Calculated properties

PBEsol ΔSCF on r2SCAN+rVV10 geometries run on α-cristobalite SiO2(101) with 4.9 single silanols per nm², C atom (in a molecule with no bond to the surface; bonded to H and 2 C) of intact adsorbed acetylacetone (enol), coverage 0.61 per nm² (remark: its lab check passed, but had no case like this) finished: core-level C 1s binding energy (from the vacuum level of the adsorbate-free surface, calibrated to one measured line) = 290.38 eV